Simulation summary

With HSE06 hybrid DFT, we obtain for the Sn$_{\mathrm{In}}$ defect (site 1 of 5) in In$_{5}$Al$_{2}$Sb$_{7}$ (Cm) (1 of 15 replaced) a theoretical widest gap near the Fermi level of 0.402 eV and a theoretical gap between filled and empty levels of 0.000 eV.

Calculations on the (100) surface of Cd2Zn3S2Se3 (Imm2) (6.0 Å film) with HISS yield a theoretical smallest direct gap of 2.926 eV.

With GGA-PBEsol, we obtain for a (001)-oriented slab of MnNi$_{2}$ (~11 Å thick ({100} of the parent cubic lattice), outermost Mn replaced by Pd) a density of states within about 0.2 eV of the Fermi level of 1.426 states/eV per atom, a spin polarisation near the Fermi level of -15.26 % and a largest spin moment on one atom of 2.946 μB.

With WC, we obtain for the neutral V$_{\mathrm{Ca}}$ defect (5-fold site) in BaCa$_{3}$Pd (I4mm) (25-atom cell, chemical potentials of the pure elements) a formation energy of 0.8 eV.

When Cu2GeSe3 (Imm2) is measured, the Debye temperature is 168 K. Calculations on Cu2GeSe3 (Cmc21) with MACE-MPA-0 (machine-learned potential) yield an elastic Debye temperature of 228.9 K.

Calculations on a neutral P-on-Ru antisite defect (P_Ru) in skutterudite CeRu4P12 (34-atom cell, from the pure elements) with MACE-MPA-0 (machine-learned potential) yield a formation energy of 3.2 eV.

Calculations on PtIn$_{4}$Ga (P4/mmm) with MACE-MPA-0 (machine-learned potential) yield a bulk modulus of 52 GPa.

Calculations on a free-standing 2D crystal of Y$_{2}$CI$_{2}$ (P$\bar{3}$m1) (2-layer stack) with optB86b-vdW yield a theoretical band gap of 0.4 eV.

With GGA-PBEsol, we obtain for Ca substituting for Y in Mg2YPd3 (P4/mmm) (1 in 4) a density of states within about 0.4 eV of the Fermi level of 0.406 states/eV per atom.

With PET-MAD-S 1.6 (machine-learned potential), we obtain for Hf2Zr2N3 (C2/m) a volume of 14 Å³/atom.

With GGA-PBEsol, we obtain for the neutral V$_{\mathrm{P}}$ defect in CaPt$_{3}$P (I4mm) (25 atoms/cell) a density of states within about 0.4 eV of the Fermi level of 0.380 states/eV per atom.

Calculations on the neutral Hg$_{\mathrm{Te}}$ defect (next to 2 Cd and 2 Hg) in BeCd$_{2}$HgTe$_{4}$ (Pmm2) (32-atom cell, chemical potentials of the pure elements) with PET-OMat-S (machine-learned potential) yield a formation energy of 1.4 eV.

With HSE06 hybrid DFT, we obtain for the neutral N$_{\mathrm{i}}$ defect in CaRu$_{6}$P$_{4}$ (P$\bar{6}$m2) (33 atoms/cell) a density of states within about 0.4 eV of the Fermi level of 0.358 states/eV per atom.

With GGA-PBEsol, we obtain for Sc$_{3}$HfPd$_{4}$ (R$\bar{3}$m) (remark: without LO-TO splitting) a highest zone-center phonon of 228 cm-1.

With GGA-PBEsol, we obtain for SrAu$_{6}$Ge (11$\bar{2}$0) (R$\bar{3}$m) (17.1 Å thin film) a work function of 4.8 eV.

With r2SCAN meta-GGA, we obtain for the (100) surface of HfZrBi (I4mm) (11.2 Å film) a density of states within about 0.2 eV of the Fermi level of 0.874 states/eV per atom.

With rev-vdW-DF2, we obtain for the neutral V$_{\mathrm{Nb}}$ defect in Mg$_{4}$AlNbO$_{8}$ (F$\bar{4}$3m) (56 atoms/cell) a net spin moment of the cell of 5.001 μB and a largest spin moment on one atom of 0.667 μB.

Calculations on CeTi2O6 (P-31m) with GGA-PBEsol yield a bulk modulus of 178 GPa.

Calculations on CsGeBiBr$_{6}$ (11$\bar{2}$0) (P312) (10.9 Å thin film) with HSE06 hybrid DFT (remark: doubtful: it includes the strain energy of another functional's geometry) yield a surface energy of 0.1 J/m2.

Calculations on ordered Cs$_{0.5}$Rb$_{0.5}$CdSb$_{0.5}$As$_{0.5}$ (Imm2) with GGA-PBEsol yield a formation energy of -0.4 eV/atom.

Calculations on CsInBr$_{2}$ (001) (C2/c) (10.0 Å thin film) with r2SCAN meta-GGA yield an ionization potential of 4.5 eV.

Calculations on La$_{2}$Rh$_{2}$In (100) (P4/mbm) (3.8 Å thin film) with MS-B86bl yield a density of states within about 0.2 eV of the Fermi level of 0.691 states/eV per atom.

Calculations on PtSeTe (C2/m) with mBEEF yield a density of states within about 0.2 eV of the Fermi level of 0.349 states/eV per atom.

Calculations on Mg$_{4}$Au$_{3}$Bi (R$\bar{3}$m) with r²SCAN+SOC yield a density of states within about 0.4 eV of the Fermi level of 0.289 states/eV per atom.